DFT results

crystal, symmetry, case, functional, result
B1 HfN, -, +3% biaxial strain in the (001) plane, optB88-vdW, resistivity–mean free path product in the basal plane 7.149 10⁻¹⁶ Ω m²; out-of-plane (c-axis) ρλ product 6.575 10⁻¹⁶ Ω m²; energy relative to the unstrained structure 37.97 meV/atom; half-trace of the in-plane stress tensor (compression negative) 16.24 GPa
α-Ti, P63/mmc, -, r²SCAN, resistivity–mean free path product in the basal plane 13.05 10⁻¹⁶ Ω m²; out-of-plane (c-axis) ρλ product 10.49 10⁻¹⁶ Ω m²